{"compound": "ordered InP₀.₇₅Sb₀.₂₅", "space_group": "P3m1, trigonal", "method": "MACE-MPA-0 (machine-learned potential)", "modulus of rigidity (Hill average) [GPa]": 21.87, "aggregate Young's modulus Y (VRH) [GPa]": 58.09, "single-crystal elastic constant C11 [GPa]": 85.36, "single-crystal elastic constant C12 [GPa]": 46.30, "single-crystal elastic constant C13 [GPa]": 35.46, "single-crystal elastic constant C33 [GPa]": 101.4}
{"compound": "Zn₂TaN₃", "space_group": "Cmc2₁, orthorhombic", "method": "DFT (r2SCAN)", "lattice parameter a [angstrom]": 9.798, "lattice constant b [angstrom]": 5.733, "c [angstrom]": 5.376, "mass per unit volume [g/cc]": 7.780, "average nearest-neighbor distance ⟨d_NN⟩ [angstrom]": 1.958, "mean nearest-neighbour (NN) distance of tantalum for a coordination number of 4 [angstrom]": 1.948}
{"compound": "YAlHfN₂", "space_group": "C2/m, monoclinic", "method": "PET-OMAD-S (machine-learned potential)", "remark": "doubtful: it includes the strain energy of another functional's geometry", "E_mix (ref. Al₂HfN₂ and Y₂HfN₂, both R3̄m) [meV atom⁻¹]": -60.16}
{"compound": "Nb₂AgC", "space_group": "P6₃/mmc, hexagonal", "method": "PET-OMat-S (machine-learned potential)", "modulus of rigidity (Hill average) [GPa]": 61.00, "aggregate Young's modulus Y (VRH) [GPa]": 160.1, "single-crystal elastic constant C11 [GPa]": 251.7, "single-crystal elastic constant C12 [GPa]": 96.57, "single-crystal elastic constant C13 [GPa]": 95.61, "single-crystal elastic constant C33 [GPa]": 207.2}
{"compound": "Ni₂CuSn", "space_group": "I4/mmm, tetragonal", "system": "+2% biaxial strain parallel to (001), zero out-of-plane strain", "method": "hybrid DFT (HSE06)", "remark": "doubtful: it relaxed to a cell whose proportions differ from the given one's by over 8%", "lowest optical phonon frequency at Γ (imaginary shown as negative) [1/cm]": 138.7}
{"compound": "LaAgPt2In2", "space_group": "Cccm", "method": "DFT-PBEsol", "remark": "without LO-TO splitting", "maximum zone-center phonon frequency (no LO-TO splitting) [1/cm]": 225}
{"compound": "Ba2Rh", "space_group": "Fm-3m", "system": "on the lattice of Sr2Rh", "method": "DFT-PBEsol", "lowest optical phonon frequency at Γ (imaginary shown as negative) [1/cm]": 86.95}
{"compound": "Ti2C", "space_group": "P-3m1", "method": "r2SCAN-L", "mean atomic volume [Å³/atom]": 13.2}
{"compound": "Ba₂LuPO₆", "space_group": "Fm3̄m, cubic", "method": "PET-MAD-S 1.6 (machine-learned potential)", "lowest optical phonon frequency at Γ (imaginary shown as negative) [1/cm]": 143.1}
{"compound": "BaYCa₂Pt", "space_group": "P4/mmm, tetragonal", "method": "DFT-PBEsol", "mass per unit volume [g/cc]": 4.678, "average nearest-neighbor distance ⟨d_NN⟩ [angstrom]": 3.020, "lattice parameter a [angstrom]": 5.728, "c [angstrom]": 5.426, "⟨d⟩ from the Y site to its 2 NNs [angstrom]": 2.713}
{"compound": "CaZn₃O₄", "space_group": "Amm2, orthorhombic", "method": "PBEsol+D3(BJ)", "ΔE_f [eV/atom]": -1.85}
{"compound": "Ta5Re", "space_group": "P4/mmm", "method": "RPA@r2SCAN", "ΔE_f [eV/atom]": -0.16}
{"compound": "MgTiCu₂", "space_group": "Fm3̄m, cubic", "method": "TM", "near-Fermi-level density of states (DOS, window half-width ≈ 0.2 eV) [states/eV per atom]": 0.566, "avg. Fermi velocity v_F [10⁵ m/s]": 3.919}
{"compound": "CsKWO2F4", "space_group": "Cm", "method": "r2SCAN+D3(BJ)-ATM", "ε_∞ (isotropic average)": 2.486, "static refractive index n(0) averaged over directions": 1.577}
{"compound": "TaCoAl₅", "space_group": "P4/mmm, tetragonal", "method": "DFT (r2SCAN)", "ΔE_f [eV/atom]": -0.31}
{"compound": "K6O2S", "space_group": "P-31m", "method": "rev-vdW-DF2", "remark": "doubtful: the pseudopotential, basis or grid may have caused an error; without LO-TO splitting", "maximum zone-center phonon frequency (no LO-TO splitting) [1/cm]": 312}